Simulation summary

Calculations on the reaction Zn(CH3CN)* + 2 Cl* → Zn vacancy + ZnCl2(CH3CN)(g) at a top Zn atom (originally bonded to 4 Cl) on (100) facet of δ-ZnCl2 (1.82 nm² cell) with ωB97M-V//r2SCAN+rVV10 (remark: not checked against measurements) yield an E_des(etch product) of 2.38 eV. With RPBE//r2SCAN+rVV10, we obtain for the reaction InCl* + 2 F* → In vacancy + InF2Cl(g) at a top In atom (originally bonded to 3 O and 3 F) on fluorinated bixbyite In2O3(111) with 3.4 F/nm² (1.78 nm² cell) (remark: not checked against measurements) an E_des(etch product) of 3.46 eV. With ωB97M-V//r2SCAN+rVV10, we obtain for the reaction Zn(CH3)2* → Zn vacancy + Zn(CH3)2(g) at a top Zn atom (originally bonded to 4 F and 1 O) on fluorinated wz-ZnO(10-10), 11.9 F nm⁻² (1.34 nm² cell) (remark: not checked against measurements; a state may be metastable; the surface is metastable, as it has a lower form) an E_des(etch product) of 1.04 eV. Calculations on the reaction Y(NMe2)2* + F* → Y vacancy + YF(NMe2)2(g) at a top Y atom (originally bonded to 8 F) on YF3(010) surface (1.66 nm² cell) with r2SCAN+rVV10 (remark: not checked against measurements; a state may be metastable) yield an E_des(etch product) of 6.46 eV. Calculations on the reaction LaBr3* → La vacancy + LaBr3(g) at a top La atom (originally bonded to 9 F) on LaF3(0001) (1.33 nm² cell) with rev-vdW-DF2//r2SCAN+rVV10 (remark: not checked against measurements) yield an E_des(etch product) of 5.91 eV. With HSE06-D3(BJ)//r2SCAN+rVV10, we obtain for the reaction Al(py)2* + 3 F* → Al vacancy + AlF3(py)2(g) (py = pyridine) at a top Al atom (originally bonded to 2 O and 2 F) on a-Al2O3 with an areal fluorine density of 7.2×10¹⁴ cm⁻² (1.11 nm² cell) (remark: not checked against measurements; a state may be metastable; crowded by its periodic images; one patch of a glass that a learned potential made; the surface is metastable, as it has a lower form) an E_des(etch product) of 3.16 eV. With HSE06-D3(BJ)//r2SCAN+rVV10, we obtain for the reaction Hf(NMe2)* + 3 Cl* → Hf vacancy + HfCl3(NMe2)(g) at a top Hf atom (originally bonded to 4 O and 3 Cl) on Cl-covered monoclinic HfO2(-111), 9.2 Cl atoms/nm² (1.31 nm² cell) (remark: not checked against measurements; includes the strain of a crowded layer; may include a rearrangement of the surface) an E_des(etch product) of 2.03 eV. Calculations on the reaction Hf(CF3COO)* + 3 F* → Hf vacancy + HfF3(CF3COO)(g) at a top Hf atom (originally bonded to 6 F) on HfF4(100) surface (1.52 nm² cell) with HSE06-D3(BJ)//r2SCAN+rVV10 (remark: not checked against measurements) yield an E_des(etch product) of 3.58 eV. Calculations on the reaction Zr(PMe3)* + 4 F* → Zr vacancy + ZrF4(PMe3)(g) at a top Zr atom (originally bonded to 6 F) on ZrF4(-111) in the β phase (1.80 nm² cell) with r2SCAN+rVV10 (remark: not checked against measurements; a state may be metastable) yield an E_des(etch product) of 3.08 eV. Calculations on the reaction Sc(Me2amd)3* → Sc vacancy + Sc(Me2amd)3(g) (Me2amd = N,N'-dimethylacetamidinate) at a top Sc atom (originally bonded to 5 F) on ScF3(100) at its fivefold site (1.62 nm² cell) with RPBE//r2SCAN+rVV10 (remark: not checked against measurements; a state may be metastable; includes a rearrangement of the surface; the vacancy's form may be peculiar to r2SCAN+rVV10) yield an E_des(etch product) of 0.54 eV. With ωB97M-V//r2SCAN+rVV10, we obtain for the reaction Ga(dmae)* + 2 F* → Ga vacancy + GaF2(dmae)(g) (dmae = 2-dimethylaminoethoxide) at a top Ga atom (originally bonded to 3 F and 2 O) on fluorinated β-Ga2O3 (010) surface with an F coverage of 11.6 nm⁻² (1.37 nm² cell) (remark: not checked against measurements; the surface is metastable, as it has a lower form) an E_des(etch product) of 5.54 eV. Calculations on the reaction La(CO)* + 3 Cl* → La vacancy + LaCl3(CO)(g) at a top La atom (originally bonded to 8 Cl) on LaCl3(10-10) surface (1.96 nm² cell) with ωB97M-V//r2SCAN+rVV10 (remark: not checked against measurements) yield an E_des(etch product) of 5.46 eV. With ωB97M-V//r2SCAN+rVV10, we obtain for the reaction Al(PMe3)* + 3 F* → Al vacancy + AlF3(PMe3)(g) at a top Al atom (originally bonded to 5 F) on amorphous AlF3 (1.39 nm² cell) (remark: not checked against measurements; a state may be metastable; one site of one small amorphous model) an E_des(etch product) of 3.74 eV. Calculations on the reaction RhCl2(CO)* → RhCl2(CO)(g) at the added Rh atom (originally bonded to 3 Rh) on Rh(111) with an adatom (1.55 nm² cell) with rev-vdW-DF2//r2SCAN+rVV10 (remark: not checked against measurements; a state may be metastable; its electronic state is in doubt; r2SCAN+rVV10's magnetism here may be an artefact) yield an E_des(etch product) of 4.00 eV. Calculations on the reaction Zr(hfac)2* + 2 F* → ZrF2(hfac)2(g) at the added Zr atom (originally bonded to 6 F) on β-ZrF4(100) bearing one additional ZrF4 unit (1.54 nm² cell) with ωB97M-V//r2SCAN+rVV10 (remark: not checked against measurements) yield an E_des(etch product) of 2.61 eV. Calculations on the reaction Mg(CO)2* + 2 Cl* → Mg vacancy + MgCl2(CO)2(g) at a top Mg atom (originally bonded to 5 Cl) on MgCl2(10-14) surface (1.56 nm² cell) with RPBE//r2SCAN+rVV10 (remark: not checked against measurements; a state may be metastable) yield an E_des(etch product) of 0.83 eV.